First-principles data

| Crystal | Space group | Theory | Result |
|---|---|---|---|
| TiRuAs | Pnma | r²SCAN | E_f -0.77 eV/atom |
| Mn2FeZn | P4mm | r²SCAN | real part of the dielectric function at 633 nm -7.5; imaginary part of the dielectric function at 633 nm 17 |